Simulation summary

1. orthorhombic Cd6SSe2Te3 (Pmm2): hybrid DFT (HSE06) theoretical maximum gap around the Fermi energy 1.307 eV, theoretical HOMO-LUMO energy gap ΔE_HL 1.307 eV
2. Sc4Bi4TeSe3 (I4mm): r2SCAN+SOC (remark: doubtful: it includes the strain energy of another functional's geometry) E_mix (ref. ScBiTe and ScBiSe, both P4/nmm) 14.04 meV/atom
3. orthorhombic Li2H6SO3 (Amm2): rev-vdW-DF2 volume per atom 9.1 Å³/atom
4. monoclinic ordered Hf0.5Zr0.25Ti0.25Te2 (C2/m), sheet, 1 layer: rVV10 DOS within ~0.2 eV of E_F 0.338 states/eV per atom
5. Zr5NO2, (110) film, about 10 Å thick (on the ordered crystal's own axes): hybrid DFT (HSE06) work function Φ 3.12 eV
6. D022 tantalum trialuminide (I4/mmm), Na_Ta defect, 1 in 9: DFT (PBEsol) substitution energy E_sub 2.46 eV
7. Pd3Au3Ga2 (P-62m), (10-10) surface, 12.2 Å film: DFT (PBEsol) E_surf 1.35 J/m^2
8. 4Hb-TaSe2 (P63/mmc), V substituting for Ta (site 2 of 2), 6.25% V: r2SCAN+D3(BJ) unit-cell edge length a 3.464 Å, cell length c 25.25 Å, mean dopant-site bond length (CN = 6) 2.565 Å, volume change per atom -0.033 %